Computed values

1. VNbO4 (F222): r2SCAN meta-GGA volume per atom 12.2 A^3/atom
2. Pb5SnS4Se2 (P1, no. 1), neutral V_Pb center (site 2 of 5), 36-atom cell, from the pure elements: optB86b-vdW (remark: doubtful: it includes the strain energy of another functional's geometry) ΔE_f 1.68 eV
3. In (I4/mmm, no. 139), (0 0 1) face, 9.1 Å film: DFT (PBEsol) (remark: doubtful) density of states N(E) averaged over approximately E_F ± 0.2 eV 0.565 states/eV per atom
4. SrCaIr3O8 (R3m, no. 160), neutral Ca_Ir center, 26-atom cell: r2SCAN meta-GGA density of states N(E) averaged over approximately E_F ± 0.4 eV 0.525 states/eV per atom
5. ordered Ge1.5Si1.5N4 (P-6, no. 174), Sb_Si center, 1 in 6: DFT-LDA computed largest gap near E_F 1.567 eV, computed occupied-unoccupied gap 0.000 eV
6. HfPN3 (Amm2, no. 38), Ge_P center, 1 in 6: WC computed largest gap near E_F 0.767 eV, computed occupied-unoccupied gap 0.000 eV
7. IrSi2 (Fm-3m, no. 225), (1 1 1) face, 13.1 Å film: DFT-LDA (remark: doubtful: it includes the strain energy of another functional's geometry) E_surf 1.31 J/m^2
8. NbNiAl2 (I-4m2, no. 119), (1 0 0) face, 5.7 Å film: r2SCAN meta-GGA density of states N(E) averaged over approximately E_F ± 0.2 eV 0.638 states/eV per atom
9. Pd2Ni3 (C2/m), (100) surface, 11.2 Å film: DFT (PBE) density of states N(E) averaged over approximately E_F ± 0.2 eV 1.649 states/eV per atom, DOS spin polarization near E_F -79.59 %, maximum spin magnetic moment on a single atom 0.851 μ_B
10. Li4MgHg2Ge (R3m), (11-20) surface, 4.6 Å film: DFT (PBEsol) E_surf 0.67 J/m^2
11. rock-salt YP (Fm-3m): r²SCAN+SOC (remark: doubtful: the k-mesh, or the interpolation on it, may be too coarse) density of states N(E) averaged over approximately E_F ± 0.4 eV 0.073 states/eV per atom
12. vacancy-ordered double perovskite Rb2TiCl6, (1 1 1) face, 11.8 Å film: DFT (PBE) IP 6.73 eV